First-principles data

the reaction Ru(EtCp)2* → Ru(cyclo[C(CH2CH3)CCHCHCH])(EtCp)* + H* on Ru(10-15) by rev-vdW-DF2 (remark: this method missed its lab check; the barrier may be too low, as DFT didn't follow the whole path) -> forward activation barrier from the adsorbed reactant 0.56 eV, E$_{TS}$ relative to the gas-phase reactant -2.51 eV
the reaction SiF* → F* + Si* on Mo(321) by optB88-vdW//rev-vdW-DF2 (remark: the same calculation in rev-vdW-DF2 missed its lab check) -> forward activation barrier from the adsorbed reactant 0.49 eV